Task: estimate the DFT-r2SCAN result for cleavage along the (100) plane of Pt2Si (space group I4/mmm) (cleavage across an interplanar gap of 1.97 Å, exposing Pt and Si atoms on each side).
Answer: traction (at a rigid opening of 0.15 Å) 17.6 GPa, traction (at a rigid opening of 0.3 Å) 26.6 GPa, traction (at a rigid opening of 0.45 Å) 29.6 GPa, traction (at a rigid opening of 0.6 Å) 28.0 GPa, traction (at a rigid opening of 0.8 Å) 23.3 GPa and traction (at a rigid opening of 1.05 Å) 17.2 GPa

Q: What does DFT-r2SCAN give for cleavage through a sheet of interstitial He in the (111) plane of Al (space group Fm-3m) (3.63 He per nm² or 1 per 4 primitive cells of the plane, neutral cell, cut between atomic planes 2.30 Å apart) (remark: the guests by themselves already part the crystal)?
A: The traction (at a rigid opening of 0.25 Å) is 2.28 GPa, the traction (at a rigid opening of 0.45 Å) is 2.97 GPa, the traction (at a rigid opening of 0.65 Å) is 3.24 GPa, the traction (at a rigid opening of 0.72 Å) is 3.26 GPa, the traction (at a rigid opening of 0.9 Å) is 3.16 GPa and the traction (at a rigid opening of 1.4 Å) is 2.29 GPa.

Task: estimate the DFT-r2SCAN result for cleavage along the (01-12) plane of Be (space group P63/mmc) (interlayer spacing 0.44 Å at the cleavage plane).
Answer: traction (at a rigid opening of 0.15 Å) 20.5 GPa, traction (at a rigid opening of 0.3 Å) 32.7 GPa, traction (at a rigid opening of 0.45 Å) 38.7 GPa, traction (at a rigid opening of 0.6 Å) 40.4 GPa, traction (at a rigid opening of 0.8 Å) 37.2 GPa and traction (at a rigid opening of 1.05 Å) 25.7 GPa

Q: What does DFT-r2SCAN give for cleavage along the (0001) plane of SiO2 (space group P3121) (α-quartz form, split where the interplanar distance is 0.54 Å, O atoms topmost on each fracture face)?
A: The traction (at a rigid opening of 0.15 Å) is 33.2 GPa, the traction (at a rigid opening of 0.3 Å) is 50.4 GPa, the traction (at a rigid opening of 0.45 Å) is 56.6 GPa, the traction (at a rigid opening of 0.5 Å) is 56.9 GPa, the traction (at a rigid opening of 0.6 Å) is 55.9 GPa and the traction (at a rigid opening of 0.8 Å) is 49.4 GPa.

Q: What does DFT-r2SCAN give for brittle cleavage along a (10-10) sheet of As solutes occupying N lattice sites in AlN (space group P63mc) (wurtzite, 1.62 As atoms/nm² (1 per 4 primitive surface cells), charge-neutral supercell, cleaved across an interlayer spacing of 1.79 Å, both faces terminated by Al and N)?
A: The traction (at a rigid opening of 0.25 Å) is 35.5 GPa, the traction (at a rigid opening of 0.45 Å) is 41.4 GPa, the traction (at a rigid opening of 0.65 Å) is 39.1 GPa, the traction (at a rigid opening of 0.9 Å) is 32.0 GPa, the traction (at a rigid opening of 1.4 Å) is 17.3 GPa and the traction (at a rigid opening of 2.2 Å) is 5.28 GPa.

Q: What does DFT-r2SCAN give for cleavage along the (111) plane of RhAl (space group Pm-3m) (complementary Al- and Rh-terminated surfaces, initial interplanar distance 0.86 Å at the cleavage plane)?
A: The traction (at a rigid opening of 0.15 Å) is 16.6 GPa, the traction (at a rigid opening of 0.3 Å) is 25.5 GPa, the traction (at a rigid opening of 0.45 Å) is 29.5 GPa, the traction (at a rigid opening of 0.6 Å) is 30.7 GPa, the traction (at a rigid opening of 0.8 Å) is 29.7 GPa and the traction (at a rigid opening of 1.05 Å) is 26.3 GPa.

Q: What does DFT-r2SCAN give for cleavage along the (10-11) plane of Al2O3 (space group R-3c) (corundum structure, cleaved between layers 0.44 Å apart, both surfaces O-terminated)?
A: The traction (at a rigid opening of 1.05 Å) is 38.5 GPa, the traction (at a rigid opening of 1.4 Å) is 25.9 GPa, the traction (at a rigid opening of 1.9 Å) is 13.3 GPa, the traction (at a rigid opening of 2.6 Å) is 4.87 GPa and the traction (at a rigid opening of 3.6 Å) is 1.06 GPa.

Task: estimate the DFT-r2SCAN result for cleavage along the (111) plane of CoSi2 (space group Fm-3m) (C1 (fluorite) structure, split across an interplanar gap of 1.53 Å, exposing silicon on each side).
Answer: traction (at a rigid opening of 1.4 Å) 8.17 GPa, traction (at a rigid opening of 1.9 Å) 2.68 GPa, traction (at a rigid opening of 2.6 Å) 1.37 GPa and traction (at a rigid opening of 3.6 Å) 0.42 GPa

Q: What does DFT-r2SCAN give for brittle cleavage along a (111) sheet of Mg solutes occupying Cu lattice sites in Cu (space group Fm-3m) (magnesium sheet concentration 4.52/nm², equivalent to 1 in every 4 primitive planar cells, neutral supercell, split at an interlayer distance of 2.06 Å)?
A: The traction (at a rigid opening of 0.25 Å) is 16.8 GPa, the traction (at a rigid opening of 0.45 Å) is 20.3 GPa, the traction (at a rigid opening of 0.5 Å) is 20.4 GPa, the traction (at a rigid opening of 0.65 Å) is 19.7 GPa, the traction (at a rigid opening of 0.9 Å) is 16.7 GPa and the traction (at a rigid opening of 1.4 Å) is 10.0 GPa.

Task: estimate the DFT-r2SCAN result for cleavage along the (311) plane of MgO (space group Fm-3m) (complementary O- and Mg-terminated surfaces, initial interplanar distance 0.63 Å at the cleavage plane).
Answer: traction (at a rigid opening of 1.4 Å) 35.6 GPa, traction (at a rigid opening of 1.9 Å) 22.5 GPa, traction (at a rigid opening of 2.6 Å) 7.39 GPa and traction (at a rigid opening of 3.6 Å) 2.38 GPa

Task: estimate the DFT-r2SCAN result for cleavage along the (111) plane of CoAl (space group Pm-3m) (complementary Al- and Co-terminated surfaces, initial interplanar distance 0.81 Å at the cleavage plane) (remark: r2SCAN probably overstates the clean faces' magnetism).
Answer: traction (at a rigid opening of 1.4 Å) 20.9 GPa, traction (at a rigid opening of 1.9 Å) 12.7 GPa, traction (at a rigid opening of 2.6 Å) 6.07 GPa and traction (at a rigid opening of 3.6 Å) 1.97 GPa

Task: estimate the DFT-r2SCAN result for cleavage along the (110) plane of NiAl (space group Pm-3m) (cleavage across an interplanar gap of 2.02 Å, exposing Ni and Al atoms on each side).
Answer: traction (at a rigid opening of 0.15 Å) 15.5 GPa, traction (at a rigid opening of 0.3 Å) 23.9 GPa, traction (at a rigid opening of 0.45 Å) 27.7 GPa, traction (at a rigid opening of 0.52 Å) 27.9 GPa, traction (at a rigid opening of 0.6 Å) 27.7 GPa and traction (at a rigid opening of 0.8 Å) 25.3 GPa

Task: estimate the r2SCAN+rVV10 result for cleavage along the (0001) plane of C (space group P63/mmc) (graphitic phase, cleaved between atomic planes spaced 3.33 Å apart).
Answer: traction (at a rigid opening of 1.05 Å) 1.78 GPa, traction (at a rigid opening of 1.4 Å) 1.34 GPa, traction (at a rigid opening of 1.9 Å) 0.72 GPa, traction (at a rigid opening of 2.6 Å) 0.45 GPa and traction (at a rigid opening of 3.6 Å) 0.21 GPa

Q: What does DFT-PBEsol give for brittle cleavage along a (0001) sheet of Mo solutes occupying Co lattice sites in Co (space group P63/mmc) (molybdenum sheet concentration 4.78/nm², equivalent to 1 in every 4 primitive planar cells, neutral supercell, split at an interlayer distance of 1.98 Å)?
A: The traction (at a rigid opening of 0.25 Å) is 28.6 GPa, the traction (at a rigid opening of 0.45 Å) is 35.9 GPa, the traction (at a rigid opening of 0.55 Å) is 36.7 GPa, the traction (at a rigid opening of 0.65 Å) is 36.1 GPa, the traction (at a rigid opening of 0.9 Å) is 31.5 GPa and the traction (at a rigid opening of 1.4 Å) is 19.2 GPa.

Task: estimate the DFT-r2SCAN result for cleavage along the (100) plane of TiSi2 (space group Fddd) (C54-type structure, setting with b < a < c, cleavage between layers 0.62 Å apart, Si termination on both faces) (remark: r2SCAN probably overstates the clean faces' magnetism).
Answer: traction (at a rigid opening of 0.15 Å) 12.8 GPa, traction (at a rigid opening of 0.3 Å) 20.4 GPa, traction (at a rigid opening of 0.45 Å) 24.2 GPa, traction (at a rigid opening of 0.6 Å) 25.9 GPa, traction (at a rigid opening of 0.71 Å) 26.2 GPa and traction (at a rigid opening of 0.8 Å) 26.1 GPa

Task: estimate the DFT-r2SCAN result for cleavage along a (111) plane decorated with F interstitials in Si (space group Fd-3m) (fluorine sheet concentration 1.95/nm², equivalent to 1 in every 4 primitive planar cells, neutral supercell, split at an interlayer distance of 2.36 Å).
Answer: traction (at a rigid opening of 0.25 Å) 14.9 GPa, traction (at a rigid opening of 0.45 Å) 17.3 GPa, traction (at a rigid opening of 0.65 Å) 16.2 GPa, traction (at a rigid opening of 0.9 Å) 14.7 GPa, traction (at a rigid opening of 1.4 Å) 10.0 GPa and traction (at a rigid opening of 2.2 Å) 1.87 GPa